Calculated properties

HSE predicts that Li_i in 2H-WS2 (P6_3/mmc) (using elemental reference phases for the atomic chemical potentials) (remark: a lower state may be missing; not checked against measurements) has a defect formation energy at mid-gap of -0.71 eV, a most stable charge state with the Fermi level at midgap of 1 e and a formation energy E_f of the defect with charge +1 for a Fermi level at the top of the valence band of -1.51 eV.

rev-vdW-DF2 with HSE06 band edges gives P on Ca's site in CaF2 (Fm-3m) (with the pure elements as reservoirs) (remark: not checked against measurements) a defect formation energy at mid-gap of 8.53 eV and a most stable charge state with the Fermi level at midgap of 1 e.